one H2O molecule on free-standing graphene with a trivacancy by HSE06-D3(BJ) on r2SCAN+rVV10 geometries (remark: r2SCAN+rVV10 missed its lab check on the few such cases measured; the molecule can also react with the sheet) -> physical adsorption energy (negative = energetically favorable) -0.153 eV
amorphous InGaZnO_x (In/Ga/Zn molar ratio 3/2/1), In atom (with a share of the trapped electrons; neighbours O at 2.11, 2.12, 2.21, 2.48 and 2.48 Å; nearest metal In at 3.02 Å; 4.49 Å from the defect) at an O vacancy holding one H (charge -1; as H on metal; the missing O was bonded to 2 In, 1 Ga and 1 Zn; nearest metals Zn at 1.8 Å, Ga at 2.0 Å, In at 2.2 Å, In at 2.6 Å and In at 3.3 Å) by DFT-r2SCAN (remark: not checked against measurements; a learned potential made the glass; it may ionize in a larger cell; metals trap two of the electrons, and in HSE06 such forms are almost never as stable as charge +1; includes a lasting rearrangement of the glass; without the cell's charged background, about 0.2 eV higher per unit of positive charge; with the core hole its sign may differ) -> In 1s binding energy shift in the initial-state approximation, relative to the In mean in the pristine film 0.11 eV, change in the atom's initial-state In 1s binding energy on introducing the defect 0.44 eV
saddle point for the gas-phase WOF4 + PH3 → WO(PH2)F3 + HF protonolysis reaction, singlet pathway by ωB97X-D3(BJ) -> distance between the H and F atoms of the bond being made 1.24 angstrom, MBO of the forming H–F bond 0.35
2H-AlN, (Mg_Al + O_N) complex, charge +1, spin 1/2, about Cs symmetry, nucleus: O with 3 Al at 1.89 to 1.93 Å and 1 Mg at 2.02 Å, part of the defect, 3.36 Å from the atom with the most spin by PBEsol on HSE06 geometries -> ¹⁷O isotropic hyperfine coupling constant 0.63 MHz, anisotropic ¹⁷O hyperfine coupling constant b (A∥ = a + 2b) -0.49 MHz, ¹⁷O nuclear quadrupole coupling e²Qq/h 1.82 MHz, local spin population from Voronoi analysis 0.002 electrons
amorphous In-Zn oxide (In:Zn = 5:1), O atom (bonded to 2 In and 1 Zn; 2.65 Å from the defect) at an O vacancy holding two H (charge +2; as one H on metal and a hydroxyl; the missing O was bonded to 3 In; nearest metals In at 2.0 Å, In at 2.3 Å, In at 2.7 Å, Zn at 2.8 Å and In at 3.5 Å) by HSE06 on r2SCAN geometries (remark: such values missed their lab check; a learned potential made the glass) -> C_Q (e²qQ/h) of ¹⁷O 5.82 MHz
α-cristobalite SiO2(101) with 4.9 single silanols per nm², reaction O-WF5* + N2H4 → O-WF4(NHNH2)* + HF (co-reactant's ligand exchange; following O-H* + WF6 → O-WF5* + HF; the grafted W is bonded to one O of the surface), 1.63 nm² cell by rev-vdW-DF2//r2SCAN+rVV10 (remark: not checked against measurements) -> energy of adsorption before reaction, with negative values for bound states -0.93 eV, reaction energy ΔE, separated reactants → separated products 0.47 eV, reaction energy from separated reactants to separated products, best site found -0.25 eV, energy of reaction from isolated reactants to adsorbed products, before any product desorbs 0.10 eV, desorption energy of the gas-phase product 0.37 eV
a-InGaO (In:Ga = 2:1), O atom (of a hydroxyl; neighbours Ga at 1.89 Å (which has 4 O), In at 2.33 Å (6 O), In at 2.35 Å (6 O); H at 1.003 Å; 1.0 Å from the defect) at interstitial H (charge +1; as a hydroxyl; nearest metals Ga at 2.3 Å, In at 2.4 Å, Ga at 2.6 Å, In at 3.0 Å and In at 3.4 Å), 1 eV broadening, energies calibrated against the measured ZnO peak by r2SCAN with a full core hole (remark: not checked against measurements; a learned potential made the glass) -> O K-edge XANES peak height (absolute cross section, peak 1 of 4) 0.99 Mb, O K-edge XAS peak cross-section (peak 2 of 4) 1.18 Mb, photoabsorption cross-section σ at the 3rd of 4 O K-edge peaks 0.94 Mb, peak absorption cross section σ_peak at the oxygen K edge (4th peak out of 4) 0.47 Mb
reaction H3PO4 + Sn(OH)3(OSnF(OH)2) → SnF(OH)2(OP(O)(OH)2) + Sn(OH)4 in aqueous solution, pure water as a continuum only, non-dissociated solutes at 1 mol/L by ωB97M-V/SMD//B3LYP-D4 (remark: checked against only a few measurements) -> free energy of reaction ΔGr (T = 25 °C) -6.0 kJ/mol, electronic reaction energy -0.3 kJ/mol
Hf-doped Zn2SnO4 (P4122) with 3.12% of the Zn sites substituted (7.7×10²⁰ cm⁻³), dopants: neutral and periodic, site neighbors: 6 O, lattice: undoped r2SCAN, SOC: off by LAK on r2SCAN geometries (remark: not checked against measurements) -> Fermi-surface band velocity as a fraction of the undoped band's, corrected for folding by the dopant superlattice 0.98, retained spectral weight (unfolded band, Fermi surface) 99 %, Hf contribution to the band at the Fermi level 0.6 %, contribution of the replaced host atom to the band at the Fermi surface before doping 0.6 %
ZrO2(-111) (monoclinic, hydroxylated, bridging OH at 4.5 nm⁻²), Cl atom (bonded to Si; accepting an H bond from O) of intact adsorbed Si2Cl6, adsorbate coverage of 0.75 per nm² by r2SCAN ΔSCF on r2SCAN+rVV10 geometries (remark: not checked against measurements; partly dissociated, with a bond stretched by over 18%; a bond of the surface opens) -> ΔBE(Cl 2p3/2) vs. Cl bonded to Si in Si2Cl6(g) -3.46 eV, Cl 2p3/2 binding-energy shift excluding final-state relaxation, relative to Cl bound to Si in gaseous Si2Cl6 -1.99 eV, Cl 2p3/2 BE shift due to final-state effects, referenced to Cl bound to Si in Si2Cl6 vapor -1.47 eV
Zr on the Al site at the (112)[1-10] symmetric tilt grain boundary in θ-CuAl2, lowest-energy site, one solute atom per 0.83 nm² by DFT-r2SCAN -> nearest Cu neighbour distance from the Zr solute 2.72 angstrom, nearest Al neighbour distance from the Zr solute 2.80 angstrom, Voronoi volume VV of solute Zr 16.9 Å3
HfO2 (space group Pca21), N on O's site next to Sc on Hf's site, in its lowest form at each charge by DFT-HSE06 (remark: not checked against measurements) -> (+2/+3) CTL above the VBM 1.51 eV, rate of change with pressure of ET − EV for the (+3/+2) level -23 meV/GPa, pressure coefficient of the energy separation from the (+3/+2) level up to the CBM 32 meV/GPa
hexagonal GaN, (Fe_Ga + H_i) complex, net magnetization 5 μB (q = +1), 4 μB (q = 0), metastable geometry for q = +1 by DFT-r2SCAN (remark: this method missed its lab check) -> (0/+1) CTL above the VBM 0.67 eV, (0/+1) CTL below the CBM 1.69 eV
molecular O2 interstitial defect in amorphous GaZnO (Ga/Zn = 5/1) by DFT-r2SCAN (remark: a learned potential made the glass; not checked against measurements, and a related check on crystals missed) -> σ(U) over sites next to voids 0.33 eV
O vacancy with added H and OH near the interface of Si4O5N2 on Si(001), 0.3 Å into the a-Si4O5N2 from interface 1 by DFT-HSE06 (remark: one site in one model; a lower structure may be missing; its depth differs with its charge; not checked against measurements) -> ΔE_pass vs. H2 and O2 molecules, Fermi level at the Si midgap (exothermic < 0) -4.06 eV, passivation reaction energy (negative if exothermic) from H2O (Fermi level at mid-gap of Si) -1.45 eV
gaseous BMe2(CH2Ph), name: (benzyl)dimethylborane by CCSD(T)//ωB97X-D3(BJ) -> ionization energy without geometry relaxation 8.67 eV, AIE 8.38 eV